Calculated properties

With transition-state theory on optB88-vdW//r²SCAN+rVV10 (no better than guessing on published processes), we obtain for the initial uptake of (1,3-cyclohexadiene)(methylcyclopentadienyl)iridium with no inhibitor on bare Cu(111) surface versus a methylated amorphous SiO₂ surface used to model SiOCH, with 2.8 Si-CH₃ and 1.4 OH per nm² (gas-phase precursor at a pressure of 10 Pa) (remark: r2SCAN+rVV10 missed its lab check on sticking probabilities; first steps on ideal surfaces, not a film's selectivity; one patch of a glass that a learned potential made; the limits are for a further step that takes 1 s or no time; the slab may have a lower form; this approach missed its lab check on selectivity) a lower bound on log10(r_uptake on Cu(111) / r_uptake on SiOCH) at 350 °C of 1.7 and an upper limit of log10 of the uptake rate on Cu(111) over that on SiOCH at 350 °C of 3.5.